First-principles data

formula  symmetry  theory  result
orthorhombic Cs5F2O4Ru  Amm2, #38  r²SCAN+rVV10  dNN(Ru–O) 1.83 Å; dNN(Cs–F) 2.90 Å; dNN(Cs–O) 2.92 Å
monoclinic rubidium chromium fluoride RbCrF4  C2/c, #15  r²SCAN+U  dNN(Cr–F) 1.88 Å; dNN(Rb–F) 2.83 Å
Hf4GaN2  Cmcm  r2SCAN  dNN(Hf–N) 2.22 Å; dNN(Hf–Ga) 2.66 Å
monoclinic BaFrS4Sb  P2_1/m, #11  r²SCAN+rVV10  dNN(Sb–S) 2.32 Å; dNN(Ba–S) 3.19 Å; dNN(Fr–S) 3.63 Å
rhombohedral magnesium zinc tungsten oxide MgZn2WO6  R3, #146  r2SCAN  dNN(W–O) 1.86 Å; dNN(Zn–O) 1.91 Å; dNN(Mg–O) 2.04 Å
AgNb6Se8  P-3  r2SCAN  dNN(Nb–Se) 2.59 Å; dNN(Ag–Se) 3.23 Å
orthorhombic intermetallic Y6MgCo2  Immm, #71  r2SCAN  closest Co–Co contact distance 2.20 Å; dNN(Y–Co) 2.73 Å; dNN(Y–Mg) 3.12 Å
monoclinic scandium platinum silicide Sc2PtSi2  C2/m, #12  r2SCAN  closest Si–Si contact distance 2.40 Å; dNN(Pt–Si) 2.41 Å; dNN(Sc–Si) 2.80 Å